Computed values

With DFT (r2SCAN), we obtain for a P_Se center in Sc5Se4 (I4/m, No. 87) (1 in 12) a ΔE_sub of 0.2 eV.

With hybrid DFT (HSE06), we obtain for a Ta_Ti center (6-fold site) in titanium(II) oxide (P-62m, No. 189) (1 in 18) (remark: doubtful: it includes the strain energy of another functional's geometry) a ΔE_sub of 2.5 eV.